First-principles data

Task: estimate the PBEsol result for the (11-20) surface of LaYNi4Sn2 in P-6m2 (10.9 Å film).
Answer: work function Φ 3.95 eV

Task: estimate the HSE06 result for germanium at the aluminum position (site 3 of 3) in In₂Ga₂Al₃N₇ in Cm (1-in-6 replacement).
Answer: computed largest energy gap near the Fermi level 1.979 eV and computed electronic gap between occupied and empty levels 0.000 eV